{"compound": "surface step Si2H6* + Cl* → SiH3SiH2* + HCl* on the Si-terminated (112) surface of tetragonal WSi2 with 8.0 pre-adsorbed Cl per nm²", "system": "lateral cell area: 1.24 nm²", "method": "r²SCAN+rVV10//rev-vdW-DF2", "remark": "the same calculation in rev-vdW-DF2 missed its lab check on clean surfaces' barriers; the surface itself rearranges; the layer rearranges into a lower form than its reference; the layer has a lower arrangement that the search missed; the barrier may be too high, as the path starts above the reactants' lowest state; the layer rearranges into a higher form than its reference, and a lower one may exist; may include a further rebuilding of the surface", "barrier height from the separately adsorbed reactants [eV]": 2.19}
{"compound": "I abstraction by adsorbed Al(CH3CH(CH2)CH3)2 from CuI* on Al/Cu-terminated η2-CuAl(001) (lattice axes ordered b < c < a), forming Al(CH3CH(CH2)CH3)2I* and Cu*", "method": "RPBE//rev-vdW-DF2", "barrier height from the separately adsorbed reactants [eV]": 0.69}
{"compound": "the reaction cyclo[CH(O)CH2CH2CHCHCH2CH2CH]* + O* → cyclo[C(O)CH2CH2CHCHCH2CH2CH]* + OH* on Pt(111)", "method": "rev-vdW-DF2", "remark": "this method missed its lab check", "barrier height from the separately adsorbed reactants [eV]": 1.49}
{"compound": "H2* + I* → HI* + H* on the Mo/Si-terminated (110) surface of tetragonal MoSi2", "method": "rev-vdW-DF2", "remark": "this method missed its lab check", "barrier height from the separately adsorbed reactants [eV]": 1.33}
{"compound": "surface reaction NiHCl_ads + H_ads → NiCl_ads + H2_ads on Al-terminated Ni2Al3(10-11)", "method": "optB88-vdW//rev-vdW-DF2", "remark": "the same calculation in rev-vdW-DF2 missed its lab check; the saddle is only one stage's, and another may be higher; DFT didn't follow the whole path", "barrier height from the separately adsorbed reactants [eV]": 0.92}
{"compound": "reaction Rh(hfac)(CO)2* + O* → Rh(hfac)(CO)* + CO2* on Rh(211) precovered with 5.6 O per nm²", "system": "1.78 nm² cell, hfac: hexafluoroacetylacetonate", "method": "RPBE//rev-vdW-DF2", "remark": "the layer rearranges into a higher form than its reference, and a lower one may exist; the barrier may be too high, as the path starts above the reactants' lowest state; the barrier may be too low, as DFT didn't follow the whole path", "barrier height from the separately adsorbed reactants [eV]": 2.32}
{"compound": "the reaction Ti(CH3)Cl3* + SiCl3* → Ti(CH3)Cl2* + SiCl4* on Si-terminated C49-TiSi2(021) (axes a < c < b)", "method": "rev-vdW-DF2", "remark": "this method missed its lab check; an adsorbed state has a lower form, perhaps behind a barrier; the path may rise further; only an estimate, as no saddle converged; further bonds break past the saddle", "barrier height from the separately adsorbed reactants [eV]": 0.21}
{"compound": "NbCl5* + H* → NbCl4* + HCl* on Si-terminated NbSi2(10-12) with a H precoverage of 9.8 per nm²", "system": "lateral cell area: 1.53 nm²", "method": "RPBE//rev-vdW-DF2", "remark": "the surface itself rearranges; the layer rearranges into a higher form than its reference, and a lower one may exist", "barrier height from the separately adsorbed reactants [eV]": 1.57, "transition-state destabilisation relative to the clean surface, both energies referenced to the gas (positive = less stable) [eV]": 0.97}